WCu8 in I4/mmm, tetragonal was studied in PET-OMat-S (machine-learned potential), where its volume equals 12.5 Å³ per atom.

C4OS5 in Pc (at 4 GPa) was studied in r²SCAN+D4, where its electron effective mass equals 1.49 electron masses.

Ti6Ga2Se in Fm-3m, cubic was studied in MACE-MPA-0 (machine-learned potential), where its formation energy equals -0.29 eV per atom.

Within BLYP, VNiSi in Pnma (-3% biaxial strain in the (010) plane, other dimensions held) is found to have a density of states within about 0.4 eV of the Fermi level of 0.765 states/eV per atom.

Na2LaRuO6 in Fm-3m, cubic was studied in r²SCAN, where its density equals 4.253 g/cm³, its mean distance to the nearest neighbour equals 2.139 Å, its lattice constant a equals 8.418 Å and its mean distance from the Na site to its 12 nearest neighbours equals 2.985 Å.

Pd2MnGa in Fm-3m, cubic (under 10 GPa) was studied in MACE-MPA-0 (machine-learned potential), where its volume equals 14.1 Å³ per atom.

Within PET-OMat-S (machine-learned potential), Co2Cu4Al in R3m, rhombohedral (remark: without LO-TO splitting) is found to have a highest zone-center phonon of 322 cm⁻¹.

Within HSE, Ru2P2SeS in P-1 (P-1 order with 64% unlike pairs) is found to have a calculated band gap of 1.14 eV.

Within r²SCAN, CaCrBr6 in R-3, rhombohedral is found to have a formation energy of -1.40 eV per atom.

Within r²SCAN, Sr3Zn4Si2 in C2/m, monoclinic (ε_biax = +1.5% in the (001) plane) is found to have a volume of 24.7 Å³ per atom.

Within GGA-PBEsol, Nb2MnPd9 in P4/mmm is found to have an elastic constant C13 of 159.9 GPa, an elastic constant C33 of 289.4 GPa, an elastic constant C44 of 116.4 GPa, a largest spin moment on one atom of 4.174 μB, a Poisson's ratio (Hill average) of 0.301 and a longitudinal speed of sound in a polycrystal of 5.447 km/s.

KScHfTiO6 in F-43m, cubic was studied in QSGW, where its calculated band gap equals 3.50 eV.